Calculated properties

When the (11$\bar{2}$0) facet of rhombohedral S1 Se1 Sn2 (R$\bar{3}$m, #166) (slab thickness = 8.3 Å) is calculated with LAK (remark: doubtful: it includes the strain energy of another functional's geometry), the surface energy is -0.12 J/m^2.